Simulation summary

We ran DFT (LDA) on Hf$_{2}$S$_{2}$TeSe (P$\bar{1}$, triclinic) and found that its calculated band gap is 0.25 eV.
We ran DFT (LDA) on a free-standing 2D crystal of MoTeSe (C2/m, monoclinic) (number of layers: 1) and found that its ionisation energy is 5.15 eV.